Computed values

Boltzmann equation in PET-MAD, on a structure that the potential relaxed and DFT didn't gives rutile SnO2 (P42/mnm) (temperature: 300) a share of the lattice thermal conductivity that is tunnelling between modes at 300 K by the Boltzmann equation in a learned potential of 0.38 %, a share of the heat-carrying phonons' scattering that is by four-phonon collisions at 300 K by the Boltzmann equation in a learned potential of 4.7 %, a free path beyond which half of the heat is carried at 300 K by the Boltzmann equation in a learned potential of 66.8 nm, a lattice thermal conductivity along a at 300 K by the Boltzmann equation in a learned potential of 37.42 W/(m K), a lattice thermal conductivity along b at 300 K by the Boltzmann equation in a learned potential of 37.42 W/(m K) and a lattice thermal conductivity along c at 300 K by the Boltzmann equation in a learned potential of 59.20 W/(m K). When SnO2 (P42/mnm) is measured, the thermal conductivity is 55 W/(m K) (rutile, in the basal plane) and the thermal conductivity is 51.4 W/(m K) (tetragonal, single crystal, along c, 298 K, laser flash).
Boltzmann equation in PET-MAD, on a structure that the potential relaxed and DFT didn't predicts that the copper scandium selenide CuScSe2 (P3m1, no. 156) (temperature: 300) has a share of the lattice thermal conductivity that is tunnelling between modes at 300 K by the Boltzmann equation in a learned potential of 3.33 %, a share of the heat-carrying phonons' scattering that is by four-phonon collisions at 300 K by the Boltzmann equation in a learned potential of 9.3 %, a free path beyond which half of the heat is carried at 300 K by the Boltzmann equation in a learned potential of 49.0 nm, a lattice thermal conductivity along a at 300 K by the Boltzmann equation in a learned potential of 4.46 W/(m K), a lattice thermal conductivity along b at 300 K by the Boltzmann equation in a learned potential of 4.46 W/(m K) and a lattice thermal conductivity along c at 300 K by the Boltzmann equation in a learned potential of 3.01 W/(m K).
Boltzmann equation in PET-MAD, on a structure that the potential relaxed and DFT didn't predicts that the copper magnesium tantalum oxide Cu3Mg2TaO6 (C2/m, no. 12) (temperature: 300) has a share of the lattice thermal conductivity that is tunnelling between modes at 300 K by the Boltzmann equation in a learned potential of 5.95 %, a share of the heat-carrying phonons' scattering that is by four-phonon collisions at 300 K by the Boltzmann equation in a learned potential of 19.2 %, a free path beyond which half of the heat is carried at 300 K by the Boltzmann equation in a learned potential of 13.9 nm, a lattice thermal conductivity along a at 300 K by the Boltzmann equation in a learned potential of 4.44 W/(m K), a lattice thermal conductivity along b at 300 K by the Boltzmann equation in a learned potential of 3.08 W/(m K) and a lattice thermal conductivity along c at 300 K by the Boltzmann equation in a learned potential of 8.27 W/(m K).
Boltzmann equation in PET-MAD, on a structure that the potential relaxed and DFT didn't gives Ca2SnO4 (Pbca) (temperature: 300) a share of the lattice thermal conductivity that is tunnelling between modes at 300 K by the Boltzmann equation in a learned potential of 9.76 %, a share of the heat-carrying phonons' scattering that is by four-phonon collisions at 300 K by the Boltzmann equation in a learned potential of 6.0 %, a free path beyond which half of the heat is carried at 300 K by the Boltzmann equation in a learned potential of 30.0 nm, a lattice thermal conductivity along a at 300 K by the Boltzmann equation in a learned potential of 6.48 W/(m K), a lattice thermal conductivity along b at 300 K by the Boltzmann equation in a learned potential of 6.11 W/(m K) and a lattice thermal conductivity along c at 300 K by the Boltzmann equation in a learned potential of 5.90 W/(m K).